First-principles data

Q: What does ωB97X-D3(BJ) give for the protonolysis reaction TiH₃Br(g) + H₂(g) → TiH₄(g) + HBr(g)?
A: The r(Ti–Br) of the reacting bond in the first reactant is 2.31 angstrom, the Mayer bond order of the reacting Ti-Br bond in the first reactant is 1.13, the Hirshfeld charge of Ti in the first reactant is 0.49 e, the reacting H–H bond distance in reactant 2 is 0.76 angstrom and the MBO of the reacting H–H bond in reactant 2 is 1.00.